Fe on Bi's site in monazite-type BiPO4 (P21/c) (in the growth that favours it most) was studied in r2SCAN with HSE06 band edges, where its formation energy with Fermi level in mid gap equals 1.45 eV. In_{Li} in LiInMo₃O₈ (P3m1, no. 156) (growth conditions giving the lowest defect formation energy) was studied in r2SCAN with HSE06 band edges (remark: further charges may be stable), where its formation energy with Fermi level in mid gap equals 1.32 eV. Gd_{Cu} in CuScHfS₄ (Imma, no. 74) (growth conditions giving the lowest defect formation energy) was studied in r2SCAN with HSE06 band edges (remark: further charges may be stable), where its formation energy with Fermi level in mid gap equals -0.08 eV. Baᵢ in yavapaiite-type BaHf(PO₄)₂ (growth conditions giving the lowest defect formation energy) was studied in r2SCAN with HSE06 band edges (remark: further charges may be stable), where its formation energy with Fermi level in mid gap equals 0.91 eV. Within r2SCAN with HSE06 band edges, interstitial Zr in ZrO2 (P42/nmc) (in the growth that favours it most) (remark: further charges may be stable) is found to have a formation energy with Fermi level in mid gap of -0.61 eV. Nb_{Ti} in α-Y₂TiO₅ (growth conditions giving the lowest defect formation energy) was studied in r2SCAN with HSE06 band edges, where its formation energy with Fermi level in mid gap equals -0.80 eV. Si_{V} in CuMgVO₄ (Cmcm, no. 63) (growth conditions giving the lowest defect formation energy) was studied in r2SCAN with HSE06 band edges, where its formation energy with Fermi level in mid gap equals 0.51 eV. Mn_{Dy} in Dy₂OS₂ (Pnma, no. 62) (4c site at fractional coordinates (0.16, 0.25, 0.76), growth optimized for forming this defect) was studied in r2SCAN with HSE06 band edges, where its formation energy with Fermi level in mid gap equals 0.59 eV. Al_{Ge} in LiNbO3-type ZnGeO₃ (growth conditions giving the lowest defect formation energy) was studied in r2SCAN with HSE06 band edges, where its formation energy with Fermi level in mid gap equals 0.67 eV. Within r2SCAN with HSE06 band edges, a substitutional vanadium impurity at the Hf site in Ba₄Hf₃O₁₀ (I4/mmm, no. 139) (lattice site 4e (0, 0, 0.14), growth environment where the defect forms most readily) is found to have a formation energy with Fermi level in mid gap of 0.56 eV. O_{F} in AgSbF₆ (Ia3̄, no. 206) (growth conditions giving the lowest defect formation energy) was studied in r2SCAN with HSE06 band edges (remark: further charges may be stable), where its formation energy with Fermi level in mid gap equals 1.10 eV. Within r2SCAN with HSE06 band edges, Sb on Sn's site in RbSn2(PO4)3 (R-3) (site 6c at 0 0 0.34, in the growth that favours it most) is found to have a formation energy with Fermi level in mid gap of 0.00 eV. Within r2SCAN with HSE06 band edges, Fe on Nb's site in fergusonite YNbO4 (C2/c) (in the growth that favours it most) is found to have a formation energy with Fermi level in mid gap of 0.84 eV. Within r2SCAN with HSE06 band edges, Al_{Zn} in BaZn₃V₂O₈(OH)₂ (R3̄m, no. 166) (growth conditions giving the lowest defect formation energy) (remark: further charges may be stable; By its imaginary polar vibration the perfect crystal would distort at 0 K, and these numbers are for the undistorted form) is found to have a formation energy with Fermi level in mid gap of -0.20 eV. O on F's site in SrCuSeF (P4/nmm) (in the growth that favours it most) was studied in r2SCAN with HSE06 band edges, where its formation energy with Fermi level in mid gap equals -0.55 eV. Al_{Ge} in Sr₃GeO₅ (P4/ncc, no. 130) (growth conditions giving the lowest defect formation energy) was studied in r2SCAN with HSE06 band edges (remark: further charges may be stable), where its formation energy with Fermi level in mid gap equals -0.76 eV. W_{Zr} in ordered Hf₀.₅Zr₀.₅O₂ (Cmmm, no. 65) (growth conditions giving the lowest defect formation energy) was studied in r2SCAN with HSE06 band edges (remark: further charges may be stable), where its formation energy with Fermi level in mid gap equals -0.59 eV. Within r2SCAN with HSE06 band edges, Fe_{Hf} in monoclinic HfMo₂O₈ (C2/c, no. 15) (growth conditions giving the lowest defect formation energy) is found to have a formation energy with Fermi level in mid gap of 1.84 eV. Al_{Ti} in Mg₆TiO₈ (Fm3̄m, no. 225) (growth conditions giving the lowest defect formation energy) was studied in r2SCAN with HSE06 band edges (remark: further charges may be stable), where its formation energy with Fermi level in mid gap equals 0.06 eV. Si_{Nb} in ζ-Nb₂O₅ (growth conditions giving the lowest defect formation energy) was studied in r2SCAN with HSE06 band edges, where its formation energy with Fermi level in mid gap equals 2.51 eV. Liᵢ in LiCuO (I4/mmm, no. 139) (growth conditions giving the lowest defect formation energy) was studied in r2SCAN with HSE06 band edges (remark: further charges may be stable), where its formation energy with Fermi level in mid gap equals 1.53 eV. Be on Hf's site in HfO2 (Pca21) (in the growth that favours it most) was studied in r2SCAN with HSE06 band edges (remark: further charges may be stable), where its formation energy with Fermi level in mid gap equals 1.00 eV. W_{Sb} in BaSb₂O₆ (P3̄1m, no. 162) (growth conditions giving the lowest defect formation energy) was studied in r2SCAN with HSE06 band edges, where its formation energy with Fermi level in mid gap equals -0.04 eV. Nb on Zr's site in La4Zr3O12 (P1) (site 1a at 0.72 0.41 0.88, in the growth that favours it most) was studied in r2SCAN with HSE06 band edges, where its formation energy with Fermi level in mid gap equals -0.74 eV.